Calculated properties

the junction between SrTiO3 and LaSc0.5Al0.5O3 (substrate: LaSc0.5Al0.5O3(001)) was studied in a dielectric-dependent hybrid + spin-orbit coupling, where its valence band offset E$_{v}$(first layer) − E$_{v}$(second layer) equals 0.360 eV, its calculated energy gap of the first layer equals 3.439 eV and its calculated energy gap of the second layer equals 6.399 eV.